## Pb2BeSTe2 (space group I4/mmm, no. 139)
r²SCAN results
hole effective mass (harmonic mean over directions): 0.523 mₑ

## BaRhRuSn2 (space group P4/nmm, no. 129)
SCAN results
atomic volume: 23 Å³ per atom